First-principles data

WRu3N4 (space group Cmm2) by DFT (PBEsol) => lowest ω_opt(Γ) (< 0 if imaginary) -97.44 cm⁻¹
TaWGe2Si2 (space group Cmmm) by hybrid DFT (HSE06) (remark: doubtful: it includes the strain energy of another functional's geometry) => ΔE_f -0.22 eV per atom
ScBiO4 (space group C2/c) by mBEEF (remark: doubtful: it includes the strain energy of another functional's geometry) => ΔE_f -2.10 eV per atom
ZrAg5Ga (space group P4/mmm) by optB88-vdW => cell volume per atom 19.4 Å^3/atom
IrPt2Ni (space group Pmmm) by DFT (PBEsol) => ΔE_f 0.03 eV per atom
RhIn2 (space group P4/mmm), lattice fixed to that of CoIn2 by BEEF-vdW (remark: without LO-TO splitting) => highest optical phonon frequency at Γ 241 cm⁻¹
Zr2Ti2GeSi (space group P4mm), +2% biaxial strain in the (001) plane by PET-OMat-S (machine-learned potential) => cell volume per atom 18.5 Å^3/atom
CaLaPt4 (space group F-43m) by DFT (r2SCAN) => λ 0.539, mean free path of electrons at room temperature 4.049 nm